{"compound": "A15 Nb3Pt", "method": "HSE12s", "electronic density of states near the Fermi level (within about 0.4 eV) [states/eV per atom]": 0.911}